compound & symmetry & system & method & remark & result \\
\hline
BaPdGa & P4/nmm & - & MACE-MPA-0 (machine-learned potential) & without LO-TO splitting & highest optical phonon frequency at Γ 170 cm-1 \\
Rb$_{2}$PtC$_{2}$ & P-3m1, No. 164 & - & LDA & - & computed minimum direct band gap 1.069 eV \\
InGaY$_{2}$N$_{4}$ & R3m, No. 160 & ε_[11-20] = +2.4%, uniaxial & PBEsol & - & wavenumber of the lowest-lying optical phonon at the Brillouin zone centre (negative if imaginary) 38.73 cm-1 \\
Ag2CuTaTe4 & P-42m, tetragonal & at 6 GPa & r2SCANh & - & volume 26.2 Å3/atom \\
Ba3Mg2As4 & C2/m & - & r2SCAN & - & a 17.21 angstrom; lattice parameter b 4.582 angstrom; unit-cell parameter c 7.342 angstrom; mass density 4.715 g/cm3; nearest-neighbor distance averaged over all atoms 2.861 angstrom; angle between the a and c axes of the conventional cell 112.3 ° \\
Rb$_{2}$Na$_{2}$HfS$_{4}$ & C222, No. 21 & - & TPSS & doubtful: it includes the strain energy of another functional's geometry & ΔE$_{f}$ -1.36 eV per atom \\
ordered InP$_{0.75}$Sb$_{0.25}$ & I-42m, No. 121 & - & r2SCAN & - & electron effective mass 0.05 m0 \\
Rb2TeBr4 & I4/mmm & on the lattice of Rb2SeBr4 & LDA & without LO-TO splitting & highest optical phonon frequency at Γ 177 cm-1 \\
HfNi5 & F-43m & - & r2SCAN & - & net spin moment 0.25 μB per atom \\
NaBiHf2O6 & R3 & - & MACE-MPA-0 (machine-learned potential) & - & arithmetic mean of the Voigt and Reuss shear moduli 68.62 GPa; polycrystalline Young's modulus (Hill) 172.9 GPa; C11 231.6 GPa; C12 93.24 GPa; C13 68.01 GPa; C33 175.4 GPa \\
CdHg$_{3}$Zn$_{2}$Se$_{6}$ & P3m1, No. 156 & lattice parameters set to CdHg$_{3}$Zn$_{2}$S$_{6}$ values & HSE06 & - & computed bandgap 0.87 eV \\
MgYAuGa & F-43m, No. 216 & ε_[110] = -1%, uniaxial & LDA & doubtful & density of states within about 0.2 eV of the Fermi energy 0.325 states/eV per atom; Fermi velocity averaged over the Fermi surface 8.366 10⁵ m/s \\